{"formula": "GaN", "sg": "P6₃mc, #186", "case": "Si substituting for Ga at a c-type threading screw dislocation (TSD), Burgers vector [0001], line along [0001], lowest core structure found, one defect per 10.4 Å of line", "xc": "r2SCAN", "distance from Si to its nearest atom (at the core, charge +1) [Å]": 1.74, "Löwdin charge of Si (at the core, charge +1) [e]": 1.46, "distance of its best site from the core's centre (charge +1) [Å]": 4.0, "excess Voronoi volume of its best site in the clean core (charge +1) [%]": -3.5}
{"formula": "SiO₂/4H-SiC (polar faces)", "case": "O dangling bond (backed by one Si) (charge 0; spin moment 1 μB; 3.3 Å into the amorphous SiO2 from the interface at the Si face (0001) of 4H-SiC; nearest its centre are O at 0.0 Å, Si at 1.7 Å and O at 2.6 Å) in a stack", "xc": "PBEsol on HSE06 geometries", "remark": "atoms' shifts narrowly missed their lab check; one small model of the interface", "initial-state O 1s binding-energy shift caused by the defect (one atom 0.0 Å from the defect's centre) [eV]": 0.09, "initial-state Si 2p binding-energy shift caused by the defect (one atom 1.7 Å from the defect's centre) [eV]": -0.27, "initial-state O 1s binding-energy shift caused by the defect (one atom 2.6 Å from the defect's centre) [eV]": 0.10, "initial-state O 1s binding-energy shift caused by the defect (mean over 2 atoms 2.7 Å from the defect's centre) [eV]": -0.07, "initial-state O 1s binding-energy shift caused by the defect (one atom 2.8 Å from the defect's centre) [eV]": -0.48, "initial-state O 1s binding-energy shift caused by the defect (one atom 2.9 Å from the defect's centre) [eV]": -0.31}
{"formula": "loss of one H atom from adsorbed 2,4-pentanedionate to give CH₃C(O)CHC(CH₂)O(a) and H(a) on Ru(101̄1)", "case": "acac: acetylacetonate", "xc": "r2SCAN+rVV10//rev-vdW-DF2", "remark": "not checked against measurements", "reaction energy (each species adsorbed separately) [eV]": -0.64}
{"formula": "amorphous Si₃N₄ surface with 4.3 NH₂ nm⁻² and 4.3 NH nm⁻²", "case": "reaction N-H* + TiBr4 → N-TiBr3* + HBr, 1.16 nm² cell, gas at 10 Pa", "xc": "transition-state theory on optB88-vdW//r2SCAN+rVV10", "remark": "not checked against measurements; its edge-sharing tetrahedra may be unusually reactive; one patch of a glass that a learned potential made; the adsorbed by-product has given its proton to another atom; the slab has a lower form", "Arrhenius activation energy of desorption of the gaseous product (250 °C) [eV]": 0.53, "log10 of the rate constant of desorption of the gaseous product in s⁻¹ (250 °C)": 11.0}
{"formula": "am-In₂O₃", "case": "In atom (bonded to 5 O; to 4 O without the defect; 3.60 Å from the defect) at an O vacancy (charge +2; the missing O was bonded to 4 In; nearest metals In at 2.2 Å, In at 2.3 Å, In at 2.3 Å, In at 2.7 Å and In at 3.6 Å)", "xc": "r2SCAN", "remark": "such values missed their lab check, which had only other elements; a learned potential made the glass; includes a lasting rearrangement of the glass", "quadrupole coupling C_Q of ¹¹⁵In [MHz]": -204, "field-gradient asymmetry η": 0.61}
{"formula": "gaseous Ir(acac)2", "case": "name: bis(acetylacetonato)iridium", "xc": "ωB97M-V//ωB97X-D3(BJ)", "Ir 5d share of the extra electron's orbital in the relaxed anion [%]": 88, "O 2p share of the extra electron's orbital in the relaxed anion [%]": 7, "C 2p share of the extra electron's orbital in the relaxed anion [%]": 4, "root-mean-square radius of the extra electron's orbital in the relaxed anion [Å]": 1.4}
{"formula": "elementary step Al(CH₃)F* + * → AlF* + CH₃* on Mo(321)", "xc": "optB88-vdW//rev-vdW-DF2", "remark": "this method puts whole depositions too far uphill", "reaction energy (each species adsorbed separately) [eV]": -0.58}
{"formula": "amorphous InGaZnO₄ with a low mass density of 5.53 g cm⁻³", "case": "Ga atom (bonded to 4 O; 3.88 Å from the defect) at an O vacancy holding two H (charge 0; as two H on metals; the missing O was bonded to 2 In and 2 Zn; nearest metals In at 2.0 Å, Zn at 2.2 Å, In at 2.3 Å, Zn at 2.5 Å and Zn at 3.5 Å)", "xc": "HSE06 on r2SCAN geometries", "remark": "such values missed their lab check; a learned potential made the glass; the sign means little, as η is near 1", "quadrupole coupling C_Q of ⁷¹Ga [MHz]": -15.0}
{"formula": "the aqueous oxidation of the Ge-Si bond of Ge(OH)3-SiH3 (a cluster model of SiGe) by HO2⁻", "case": "3 further explicit waters, etchant at 1 mol/L, multistep oxidation", "xc": "r2SCAN-D4/SMD//B3LYP-D4", "remark": "this method missed its lab check", "Gibbs energy of the reactant complex relative to the separated reactants (25 °C) [kJ/mol]": -8.3, "Gibbs energy of the first transition state relative to the separated reactants (Si-O forms, 25 °C) [kJ/mol]": 9.2, "Gibbs energy of the first intermediate relative to the separated reactants (with the bond whole, 25 °C) [kJ/mol]": -6.7, "Gibbs energy of the second transition state relative to the separated reactants (Ge-Si breaks, 25 °C) [kJ/mol]": 0.4, "Gibbs energy of the second intermediate relative to the separated reactants (with the bond broken and nothing in its place, 25 °C) [kJ/mol]": -50.1, "Gibbs energy of the third transition state relative to the separated reactants (Si-O forms and H transfer, 25 °C) [kJ/mol]": -21.4}
{"formula": "polar o-phase (Pca21) Hf₀.₅Zr₀.₅O₂ (010) film with 2 layers of metal ions and vacuum on both sides", "case": "polar axis c, Hf and Zr in alternate planes, with 2 × (O replaced by 2 F) on each face per 27 Å² cell", "xc": "HSE06 on r2SCAN+rVV10 geometries", "remark": "this method missed its lab check; it may have no barrier to the lower form; only metastable; the k-mesh can miss a band edge", "ionisation energy (from the bulk band edge, mean of both faces) [eV]": 10.86}
{"formula": "amorphous SiO₂ with 4.1 OH per 100 Å² of surface", "case": "reaction O-[C3H9Si]* + Ru(EtCp)(dmpd) → O-Ru(EtCp)* + [C3H9Si]dmpd (Ru(EtCp)(dmpd) = (2,4-dimethylpentadienyl)(ethylcyclopentadienyl)ruthenium) at a full inhibitor layer of (dimethylamino)trimethylsilane (bound by SiMe3(NMe2) + H* → SiC3H9* + C2H7N; 2.8 per nm²), 1.45 nm² cell, gas at 10 Pa", "xc": "transition-state theory on ωB97M-V//r2SCAN+rVV10", "remark": "not checked against measurements; from a constrained structure, not a true saddle; one patch of a glass that a learned potential made; the final products' energy is unknown; the slab has a lower form; with estimated vibrations", "log10 of the net rate per site in s⁻¹, ignoring competing reactions (150 °C)": -41.9, "log10 of the net rate per site in s⁻¹, ignoring competing reactions (250 °C)": -34.2, "log10 of the net rate per site in s⁻¹, ignoring competing reactions (350 °C)": -28.9}
{"formula": "chlorine-terminated Si(001)-2×1 surface, in-plane strain +1.5% (positive = tensile)", "case": "reaction SiH4(g) + Cl* → H* + SiH3Cl(g) (exchange with a surface group; the two bonds swap partners) at a surface Si atom, 2.44 nm² cell", "xc": "ωB97M-V//r2SCAN+rVV10 with a CCSD(T) cluster correction", "remark": "not checked against measurements", "adsorption energy before reaction (negative if bound) [eV]": -0.15, "reaction energy (from the separated reactants to the separated products) [eV]": -0.02, "reaction energy (from the separated reactants to the adsorbed products, before desorption) [eV]": -0.16, "desorption energy of the gaseous product [eV]": 0.14}